the study of adsorption in HSE06 (starting from r²SCAN+rVV10's structures) predicts that tetragonal Ag2 Ge1 Hg1 Se4(110) in I-4, No. 82 has an adsorption energy E_ads of O at the HSE06 level of 2.20 eV, an adsorption energy E_ads of S at the HSE06 level of 0.63 eV and a ΔΔE_ads(O − S) from HSE06 hybrid DFT of 1.57 eV.